## MgCu4Sn (F-43m), face: (1 0 0)
r2SCAN results
mean surface energy of the equilibrium shape: 1.40 J/m²
flatness of the equilibrium shape: 1
elongation of the equilibrium shape: 1
sphericity of the equilibrium shape: 0.99
formation energy of a 5 nm particle: 0.033 eV per atom
share of the equilibrium shape on {100}: 12 %

## inverse spinel magnesium aluminum oxide (P4_122)
r2SCAN results
mean surface energy of the equilibrium shape: 1.65 J/m²
share of the equilibrium shape on its main form of face: 61 %
flatness of the equilibrium shape: 1
elongation of the equilibrium shape: 1.2
sphericity of the equilibrium shape: 0.86
formation energy of a 5 nm particle: -3.102 eV per atom
experimental value: MgAl2O4 (spinel, Fd-3m): mean surface energy = 1.8 J/m² (surface enthalpy, average over faces, derived indirectly, oxide melt solution calorimetry)